formula, system, functional, remark, ¹⁷O NMR quadrupolar coupling parameter C_Q [MHz]
a-InGaZnO4 (cooling rate 3 K/ps), "O atom (bonded to 1 In, 1 Ga and 1 Zn; 3.44 Å from the defect) at interstitial H (charge -1; as a hydroxyl; nearest metals Ga at 2.4 Å, In at 2.5 Å, In at 2.8 Å, In at 3.2 Å and Zn at 3.3 Å)", LAK on r2SCAN geometries, "such values missed their lab check; a learned potential made the glass; it may ionize in a larger cell; metals trap two of the electrons, and in HSE06 such forms are almost never as stable as charge +1; includes a lasting rearrangement of the glass; the sign means little, as η is near 1", -4.43